First-principles data

WH(O)₂Cl + AlH₃ → WH₂(O)₂ + AlH₂Cl ligand-exchange transition state in the gas phase, reaction step 2 of 2 on the singlet potential energy surface; ωB97X-D3(BJ); imaginary frequency ν‡ (absolute value) 31 cm-1; internuclear distance R(O–Al) of the additional bond between the two reactant fragments 1.72 Å; Mayer bond order (MBO) of the additional O–Al bond linking the reactants 0.97; sum of Hirshfeld atomic charges Σq over the fragment from reactant 1 -0.28 e
Hf atom occupying an W site in amorphous W$_{50}$Si$_{20}$N$_{30}$, site-averaged; PBEsol on r2SCAN geometries (remark: not checked against measurements; a learned potential made the glass; some hops differ from the host atom's; only 2 sites gave a value; sites were chosen for an easy hop of the host's atom); binding energy to a neighboring W vacancy (positive = attractive) 0.21 eV; Q − Q$_{self}$ for the vacancy hop, with W as the self-diffusing atom (barrier difference less binding) -0.78 eV
reaction MoH2Cp2* → MoH2(cyclo[CCHCHCHCH])(Cp)* + H* on Mo(321) precovered with 6.6 CO per nm², 1.67 nm² of surface per periodic cell; r2SCAN+rVV10//rev-vdW-DF2 (remark: the same calculation in rev-vdW-DF2 missed its lab check on clean surfaces' barriers; an adsorbate's ring lies on the surface, and has nearly left its metal; the barrier may be too low, as DFT didn't follow the whole path; DFT didn't follow the whole path); E$_{TS}$ − E$_{IS}$, with the adsorbed reactant as initial state 0.44 eV
amorphous Si$_{3}$N$_{4}$ with F and NH surface densities of 4.3 and 4.3 nm⁻², respectively, etch step (*N)3SiF + CH3F(g) → (*N)2SiF2 + *N(CH3) (CH3F breaking the Si-N back bond), reacting Si: initial d(Si-F) = 1.58 Å, d(Si-N) = 1.73, 1.77, 1.80 Å, 1.80 Å bond broken, 1.16 nm² supercell; HSE06-D3(BJ)//r2SCAN+rVV10 (remark: not checked against measurements; one patch of a glass that a learned potential made; one site of one small amorphous model; the surface is metastable, as it has a lower form); adsorption energy E$_{ads}$ before reaction (negative = exothermic) -0.39 eV
Co in Fm-3m, no. 225, Mn_Co + H_i defect complex, supercell of 108 sites, pair distance 1.84 Å, 4 shared host neighbours, H with 5 neighbouring Co; PBEsol on rescaled r2SCAN geometries (remark: not checked against measurements); binding energy (positive for attraction) 0.064 eV
dissociation of adsorbed CH$_{2}$CH into adsorbed C$_{2}$H$_{2}$ and H on the Co/Si-terminated CoSi$_{2}$(110) surface; rev-vdW-DF2 (remark: this method missed its lab check); E$_{TS}$ − E$_{IS}$, with the adsorbed reactant as initial state 0.73 eV
α-quartz GeO$_{2}$, Hf–Hf complex (Hf$_{\mathrm{Ge}}$–Hf$_{\mathrm{Ge}}$), charge +1, spin 1/2, about C1 symmetry, nucleus: O with 1 Ge at 1.74 Å and 1 Hf at 1.94 Å, 2.54 Å from the atom with the most spin; HSE06 hybrid DFT (remark: a lower, rearranged state exists); isotropic ¹⁷O HFCC -21.5 MHz; ¹⁷O dipolar hyperfine coupling T (A∥ = a$_{iso}$ + 2T) -16.9 MHz; ¹⁷O C$_{Q}$ -4.61 MHz; η 0.23; N↑ − N↓ in the atom's Voronoi cell 0.096 electrons; spin-up minus spin-down s occupation in the atom's PAW sphere 0.003 electrons
Ta in Im-3m, dissolved Be; PBEsol on r2SCAN geometries (remark: the same calculation in r2SCAN missed its lab check on differences between solutes); activation energy for vacancy-mediated diffusion at equilibrium, referenced to the most stable site 3.71 eV
ZnGaInO$_{4}$, O PKA, layered Ga/Zn-ordered phase, axes b < a < c, first shell 1 Ga and 3 In, N = 182, 0 K, initial velocity along [1 -0.25 -0.31], 65° from the nearest neighbour bond, O atom 4.5 Å along the track at 0.7 Å impact parameter, one trajectory, recoil energy 13.1 eV; r2SCAN molecular dynamics (remark: may be off, as a trajectory didn't conserve energy well); E$_{kin}$ of the PKA at 28.23 fs 2.44 eV; E$_{kin}$ of the PKA at 42.92 fs 0.52 eV; E$_{kin}$ of the PKA at 63.68 fs 0.68 eV; E$_{kin}$ of the PKA at 92.76 fs 0.10 eV; E$_{kin}$ of the PKA at 139.69 fs 0.09 eV; E$_{kin}$ of the PKA at 207.63 fs 0.17 eV
monoclinic HfO2 in P21/c, Nb on Hf's site, charge 0, spin 1/2, about C1 symmetry, nucleus: O with 1 Nb at 2.00 Å and 2 Hf at 2.07 to 2.13 Å, 2.0 Å from the atom with the most spin; r2SCAN on HSE06 geometries; N↑ − N↓ in the atom's Voronoi cell 0.026 electrons
acac* + HI* → Hacac* + I* over Cu(111), Hacac: acetylacetone (enol), acac: acetylacetonate; r2SCAN+rVV10//rev-vdW-DF2 (remark: not checked against measurements); reaction energy relative to isolated adsorbed species, without coadsorbate interactions -1.65 eV
hydroxylated α-cristobalite SiO$_{2}$(101) (single silanols, 4.9 OH/nm²), band of the C-C stretch of CH2 bonded to two C (mixed with the skeletal bend at CH2 bonded to two C; C-C stretch of CH2 bonded to C and N; one mode per cell) at the reacting site after the step O-H* + SiMe3(NC4H8) → O-SiMe2(NC4H8)* + CH4, cell covering 1.6 square nanometres; GGA-PBEsol (remark: not checked against measurements; the product may have lower forms); out-of-plane IR intensity per cell 29 km/mol
amorphous oxide of Ga and Zn in the atomic ratio 1:5, Zn atom (bonded to 4 O; 3.74 Å from the defect) at an O vacancy with one H 2.1 Å away (charge -1; as H on metal; the missing O was bonded to 1 Ga and 2 Zn; the metals nearest to the vacant site are Ga at 1.4 Å, Zn at 1.7 Å, Zn at 1.7 Å, Zn at 2.9 Å and Ga at 3.2 Å); r2SCAN meta-GGA (remark: not checked against measurements; a learned potential made the glass; metals trap two of the electrons, and in HSE06 such forms are almost never as stable as charge +1; without the cell's charged background, about 0.2 eV higher per unit of positive charge; with the core hole its sign may differ); initial-state Zn 1s core-level binding energy shift relative to the Zn average in the defect-free film 0.11 eV; change in the atom's initial-state Zn 1s binding energy on introducing the defect -0.04 eV
O interstitial near the amorphous HfO$_{2}$/amorphous In$_{3}$GaZn$_{2}$O$_{8}$ interface, 4.3 Å deep in a-In$_{3}$GaZn$_{2}$O$_{8}$ from interface 2, coordination 2 In + 2 Zn (q = +2), 3 In + 1 Zn (q = -2); TASK (remark: one site in one model; the defect moves or rebonds away from this site; its depth differs with its charge; the same calculation in HSE06 missed its lab check); effective electron correlation energy, U_eff, of the defect in charge state +1 0.32 eV
adsorbate-free Al(111), F atom (in F5W; bonded to W; F-W 1.90 Å) of the adsorbed product of the step WF6 → WF5* + F*, areal coverage of 0.91 per square nanometer; RPBE ΔSCF on r2SCAN+rVV10 geometries (remark: not checked against measurements; the product may have lower forms); F 1s binding energy shift relative to F bonded to W in gas-phase WF$_{6}$ (work function of the adsorbate-free surface added) -5.93 eV
alpha-Al2O3 in R-3c, Ga on Al's site next to Zn on Al's site, charge 0, spin 1/2, about C1 symmetry, nucleus: Ga with 6 O at 1.89 to 2.09 Å, part of the defect, 4.26 Å from the atom with the most spin; DD-PBE0 on HSE06 geometries (remark: HSE06, which gave the structure, may spread the hole too far; the isotropic part lacks core polarization); Fermi contact term for ⁶⁹Ga -7.30 MHz; axial hyperfine coupling constant b of ⁶⁹Ga (with A∥ = a + 2b) 0.22 MHz